Calculated properties

At the transition-state theory on r2SCAN+rVV10 level, the reaction O-H* + Zr(NMe2)4 → O-Zr(NMe2)3* + HNMe2 (with further changes of bonds; Zr(NMe2)4 = tetrakis(dimethylamido)zirconium) on TiN(111), with a full layer of O in the places of the next N, and H on one O in three (0.93 nm² cell, gas at 10 Pa) (remark: this method missed its lab check on sticking probabilities; a lower, reacted state exists; an upper limit; no saddle was found; other bonds change too) shows a log10 of the net turnover frequency in s⁻¹ at 150 °C, neglecting competing reactions of 4.2, a log10 of the net turnover frequency in s⁻¹ at 250 °C, neglecting competing reactions of 4.1, a log10 of the net turnover frequency in s⁻¹ at 350 °C, neglecting competing reactions of 4.1 and a log10 of the net turnover frequency in s⁻¹ at 450 °C, neglecting competing reactions of 4.1.
According to rev-vdW-DF2//r2SCAN+rVV10, the reaction Hf(NMe2)4 → C8H23HfN4* + H* (by C-H scission; Hf(NMe2)4 = tetrakis(dimethylamido)hafnium) at a full inhibitor layer of butylsilane (bound by SiH3(nBu) → SiC4H11* + ½ H2; 4.7 per nm²) on clean W(110) (cell footprint 1.48 nm²) (remark: not checked against measurements) has a ΔE$_{TS}$ (vs. separated reactants) of 2.33 eV, an energy barrier with respect to the adsorbed state of 2.87 eV and a transition-state destabilization by the inhibitor (positive if raised), inhibited minus uninhibited surface at their respective best sites of 5.37 eV.
According to ωB97M-V//r2SCAN+rVV10, tetrakis(ethylmethylamido)hafnium adsorbed on Si(100)-2×1 fully covered by H–Si–Si–OH dimers with the same orientation along the row (cell footprint 1.18 nm²) (remark: not checked against measurements; crowded by its periodic images) has a molecular adsorption energy, E(surface + molecule) − E(surface) − E(molecule) of -1.34 eV.
At the ωB97M-V//r2SCAN+rVV10 level, the reaction O-[C3H9Si]* + LaCp3 → O-La(C5H5)2* + [C3H9Si]C5H5 (LaCp3 = tris(cyclopentadienyl)lanthanum) at a full inhibitor layer of (dimethylamino)trimethylsilane (bound by SiMe3(NMe2) + H* → SiC3H9* + C2H7N; 2.5 per nm²), less one molecule per cell, on amorphous HfO$_{2}$ with 6.7 OH/nm² (cell footprint 1.19 nm²) (remark: not checked against measurements; a spectator ligand has slipped on or left its metal; one patch of a glass that a learned potential made) shows a ΔE$_{TS}$ (vs. separated reactants) of 1.14 eV and an energy barrier with respect to the adsorbed state of 2.62 eV.
According to rev-vdW-DF2//r2SCAN+rVV10, the reaction Mn(EtCp)2 → C14H17Mn* + H* (by C-H scission; Mn(EtCp)2 = bis(ethylcyclopentadienyl)manganese) on bare Cu(111) (0.88 nm² cell) (remark: r2SCAN+rVV10 missed its lab check on barriers; crowded by its periodic images; includes a change of spin, on which the methods differ by about 1 eV) has an energy barrier with respect to the adsorbed state of 0.74 eV.
According to r2SCAN+rVV10, the reaction Ru(tmm)(CO)3 → Ru(tmm)(CO)2* + CO* (Ru(tmm)(CO)3 = tricarbonyl(trimethylenemethane)ruthenium) at a full inhibitor layer of 1,2-ethanedithiol (bound by ethanedithiol → C2H5S2* + ½ H2; 3.2 per nm²) on bare Ru(0001) (1.57 nm² cell) (remark: not checked against measurements; the inhibitors move aside, over an unknown barrier) has a reaction energy to the adsorbed products, relative to the separated reactants of -1.23 eV.
According to rev-vdW-DF2//r2SCAN+rVV10, the reaction [C8H17O3P]H* + MoO2Cl2 → [C8H17O3P]MoO2Cl* + HCl at a full inhibitor layer of octylphosphonic acid (bound by OctPO3H2 → OctPO3H2*; 4.5 per nm²) on amorphous Al$_{2}$O$_{3}$ with 7.2 OH/nm² (cell footprint 1.11 nm²) (remark: not checked against measurements; from a constrained structure, not a true saddle; one patch of a glass that a learned potential made; the constraint may raise the top; the products lie above the transition state; the reference layer relaxed to a lower form; the slab has a lower form) has a ΔE$_{TS}$ (vs. separated reactants) of 1.11 eV.
At the r2SCAN+rVV10 level, the reaction OMe* + MoOCl4 → MoOCl4(OMe)* (bound by one of its O in the place of that OMe) on (101) surface of α-cristobalite SiO$_{2}$ at a coverage of 4.9 OCH$_{3}$ nm⁻² (cell footprint 1.63 nm²) (remark: an unconfirmed saddle) shows a partial charge of the reacting Si atom at the transition state from Bader analysis of 3.34 e and a partial charge of the reacting Mo atom at the transition state from Bader analysis of 2.45 e.
At the transition-state theory on optB88-vdW//r2SCAN+rVV10 level, MoCl5 adsorbed on a full inhibitor layer of 3-hexyne (bound by hexyne + H* → C6H11*; 2.7 per nm²) on W native oxide, modeled as a-WO$_{3}$ with 4.1 OH/nm² (1.46 nm² periodic slab, gas held at 10 Pa) (remark: not checked against measurements; one patch of a glass that a learned potential made; with estimated vibrations) shows a log10 of the equilibrium fractional coverage by the intact molecule at 400 °C, ignoring reactions of -6.4.
At the rev-vdW-DF2//r2SCAN+rVV10 level, the reaction C8H18O3P* + H2 → OctPO3H2 + H* at a full inhibitor layer of octylphosphonic acid (bound by OctPO3H2 + NH2* → PC8H18O3* + NH3; 4.3 per nm²) on a-Si$_{3}$N$_{4}$ with 4.3 NH$_{2}$/nm² and 4.3 NH/nm² (cell footprint 1.16 nm²) (remark: r2SCAN+rVV10 missed its lab check on layers' densities and losses; its edge-sharing tetrahedra may be unusually reactive; one patch of a glass that a learned potential made; the slab has a lower form) shows a ΔE$_{TS}$ (vs. separated reactants) of 2.45 eV, a largest barrier from a minimum on the path itself of 2.13 eV, a reaction energy to the adsorbed products, relative to the separated reactants of 0.96 eV, an energy of the separated products relative to the separated reactants of 3.04 eV and a ΔE$_{des}$ (gaseous product) of 2.08 eV.
According to rev-vdW-DF2//r2SCAN+rVV10, dicarbonyl(cyclopentadienyl)cobalt adsorbed on a full inhibitor layer of aniline (bound by aniline → C6H6N* + ½ H2; 2.0 per nm²), less one molecule per cell, on bare Co(0001) (1.47 nm² cell) (remark: not checked against measurements) has a molecular adsorption energy, E(surface + molecule) − E(surface) − E(molecule) of -2.72 eV.
According to optB88-vdW//r2SCAN+rVV10, the reaction Ru(EtCp)* + H2 → RuH* + EtCpH on amorphous MoO3 with 4.1 OH per nm² (a model of molybdenum's native oxide), carrying the product of O-H* + Ru(EtCp)(NC4H4) → O-Ru(EtCp)* + pyrrole (cell footprint 1.46 nm²) (remark: not checked against measurements; its electronic state is in doubt; one patch of a glass that a learned potential made; the precursor's own reaction is doubtful) has an energy of the separated products relative to the separated reactants of 2.58 eV.
According to transition-state theory on rev-vdW-DF2//r2SCAN+rVV10, the reaction [C4H9S]* + Hf(NMe2)4 → NMe2* + [C4H9S]Hf(NMe2)3 (Hf(NMe2)4 = tetrakis(dimethylamido)hafnium) at a full inhibitor layer of butanethiol (bound by BuSH + OH* → C4H9S* + H2O; 3.8 per nm²) on disordered RuO$_{2}$/Ru(0001) with 3.8 OH nm⁻², a stand-in for ruthenium's native oxide (1.57 nm² periodic slab, gas held at 10 Pa) (remark: not checked against measurements; from a constrained structure, not a true saddle; its electronic state is in doubt; one patch of a glass that a learned potential made; with estimated vibrations) has an Arrhenius parameter E$_{a}$ for the rate constant from the adsorbed state at 250 °C of 1.73 eV, a common logarithm of the forward reaction rate coefficient (per second, from the adsorbed state) at 250 °C of -6.7 and a log10 of the fraction of impinging molecules that react at 250 °C of -19.8.